First-principles data

Task: estimate the r2SCAN meta-GGA result for AsCl5 (#59).
Answer: net spin moment 0.0 Bohr magnetons per atom

Q: What does r2SCAN+rVV10 give for Hg9O (#166)?
A: The net spin moment is 0.0 Bohr magnetons per atom.

Q: What does r2SCAN meta-GGA give for CaBeAl2B (#107)?
A: The net spin moment is 0.0 Bohr magnetons per atom.

Task: estimate the r2SCAN meta-GGA result for BaCu2O2 (#12).
Answer: net spin moment 0.0 Bohr magnetons per atom

Q: What does r2SCAN meta-GGA give for BaSi (#63)?
A: The net spin moment is 0.0 Bohr magnetons per atom.

Q: What does r2SCAN meta-GGA give for zinc-blende ZnSe?
A: The net spin moment is 0.0 Bohr magnetons per atom.

Q: What does r2SCAN meta-GGA give for EuTh2B6C3 (R-3m) (remark: the magnetic order is undecided)?
A: The net spin moment is 0.0 Bohr magnetons per atom.

Q: What does r2SCAN meta-GGA give for WOSCl6 (#5)?
A: The net spin moment is 0.0 Bohr magnetons per atom.

Q: What does r2SCAN meta-GGA give for Sc3Al2C2O2N (#166)?
A: The net spin moment is 0.0 Bohr magnetons per atom.

Q: What does r2SCAN+rVV10 give for Hf5CuSb3 (#193)?
A: The net spin moment is 0.0 Bohr magnetons per atom.

Q: What does r2SCAN meta-GGA give for NaZnN (#131)?
A: The net spin moment is 0.0 Bohr magnetons per atom.

Q: What does r2SCAN meta-GGA give for LiRu2Si (Fm-3m)?
A: The net spin moment is 0.0 Bohr magnetons per atom.